Task: estimate the PBEsol result for a (100)-oriented surface of bismuth fluoride (BiF3) (Cmcm) (slab thickness = 9.5 Å).
Answer: EA 2.52 eV

Q: What does mBEEF give for neutral C at an interstitial site (C_i) in intermetallic Mg6Ir (Cmcm) (42-site supercell, μ_Ir at the Ir-rich limit) (remark: doubtful: it includes the strain energy of another functional's geometry)?
A: The defect formation energy is 1.25 eV.

Task: estimate the rVV10+SOC result for a (010)-oriented surface of UReB4 (uranium rhenium boride) (Cmmm) (slab thickness = 13.9 Å).
Answer: work function φ 3.48 eV

Task: estimate the MVS result for Bi substituting for Sn in TiSn3S7Se (R3m) (1 in 6) (remark: doubtful).
Answer: total spin magnetic moment of the cell 0.117 μ_B and largest on-site spin moment 0.012 μ_B

Q: What does HSE06 give for a neutral missing In atom (v_In) (10-fold site) in intermetallic Ba4SrIn6 (P-6m2) (periodic cell with 33 atoms)?
A: The mean density of states in a window of roughly ±0.4 eV centred on EF is 0.564 states/eV per atom.

Q: What does r2SCAN+D3(BJ) give for W on the Sn site (W_Sn) in A15 niobium stannide (Pm-3n) (1 in every 8 substituted)?
A: The mean density of states in a window of roughly ±0.4 eV centred on EF is 0.964 states/eV per atom.

Task: estimate the AM05 result for the intermetallic Co5Pd (110) surface (P4/mmm) (slab thickness = 7.2 Å).
Answer: net spin moment 1.50 μB per atom

Task: estimate the r2SCAN result for Ca4GeS5 (I4).
Answer: atomic volume 22.9 Å³/atom

Task: estimate the r2SCAN result for CsCdBrCl2 (P4/mmm).
Answer: electron band mass 0.24 m_e

Task: estimate the HSE06 result for Au3Sn2Sb (gold tin antimonide) (C2/c) (remark: doubtful: it includes the strain energy of another functional's geometry).
Answer: E_form -0.06 eV atom⁻¹

Task: estimate the r2SCAN result for In on the Pd site (In_Pd) (next to 4 Ag, 2 Nb and 6 Pd) in intermetallic NbPd5Ag2 (I4/mmm) (1 in every 20 substituted).
Answer: substitution energy -0.10 eV

Task: estimate the HSE12s result for a 2D form of Li2PtBr6 (lithium platinum bromide) (P-31m) (3L).
Answer: computed direct band gap 3.037 eV